DFT results

crystal & method & remark & spacing [Å] \\
\hline
interface between Li(110) and C49-type TiSi$_{2}$(010) & r2SCAN+rVV10 & - & 1.98 \\
interface between Re(0001) and ZnTiO$_{3}$(0001) & r2SCAN+rVV10 & - & 2.11 \\
interface between Ir(111) and WO$_{3}$(010) & r2SCAN+rVV10 & - & 1.96 \\
Rh(001) on Pb-ended PbTiO3(100) (tetragonal perovskite structure) & r2SCAN+rVV10 & - & 2.23 \\
interface between Ag(111) and BaF$_{2}$(110) & r2SCAN+rVV10 & - & 2.92 \\
interface between Ni(111) and La$_{2}$SiO$_{5}$(100) & r2SCAN+rVV10 & - & 2.08 \\
interface between Co(0001) and Ta$_{2}$C(0001) & r2SCAN+rVV10 & - & 2.23 \\
K(110) on AlN(10−10) (wurtzite structure) & r2SCAN+rVV10 & - & 2.41 \\
interface between CuZn(110) and baddeleyite-type ZrO$_{2}$(111) & r2SCAN+rVV10 & - & 1.93 \\
interface between Cu(111) and Hf-ended SrHfO$_{3}$(010) & r2SCAN+rVV10 & - & 2.19 \\
interface between Ni(001) and Ta$_{3}$N$_{5}$(011) & r2SCAN+rVV10 & - & 0.81 \\
interface between TiAl(101) and Al-ended AlB$_{2}$(0001) & r2SCAN+rVV10 & - & 2.23 \\
interface between Nb(110) and HfC(110) & r2SCAN+rVV10 & - & 1.34 \\
interface between Cu(111) and LaInO$_{3}$(010) & r2SCAN+rVV10 & - & 1.80 \\
interface between Sb(0001) and Si-ended La$_{2}$SiO$_{5}$(010) & r2SCAN+rVV10 & - & 2.44 \\
Au(001) on GeO2(100) (rutile structure) & r2SCAN+rVV10 & - & 2.40 \\
Ni(111) on ZnAl2O4(001) (spinel structure) & r2SCAN+rVV10 & - & 1.58 \\
interface between Cu(111) and WO$_{3}$(001) & r2SCAN+rVV10 & - & 1.47 \\
interface between Cd(0001) and anatase-type TiO$_{2}$(001) & r2SCAN+rVV10 & - & 2.51 \\
interface between K(110) and layered boron nitride-type BN(0001) & r2SCAN+rVV10 & - & 4.06 \\
interface between Sn(100) and brookite-type TiO$_{2}$(001) & r2SCAN+rVV10 & - & 2.28 \\
interface between Os(0001) and Sr$_{2}$TiO$_{4}$(001) & r2SCAN+rVV10 & the interface didn't stay intact & 2.48 \\
interface between Os(0001) and LiGaO$_{2}$(010) & r2SCAN+rVV10 & - & 2.09 \\
interface between Pt(001) and Y$_{2}$SiO$_{5}$(−111) & r2SCAN+rVV10 & - & 1.79 \\